{"formula": "Rh3Nb2V", "sg": "P4/mmm, No. 123", "case": "on the lattice of TaNb2Rh3", "xc": "PBEsol", "electronic DOS in a window of about ±0.2 eV centered on the Fermi energy [states/eV per atom]": 0.983}